r²SCAN predicts that aluminum at the Σ9 (114)[1-10] symmetric tilt grain boundary in bcc tungsten (W substitutional site, 1.4 Å off the boundary plane, 1 solute/0.85 nm²) (remark: this method missed its lab check) has a solute binding energy relative to a substitutional site in bulk W, negative if bound of -0.20 eV.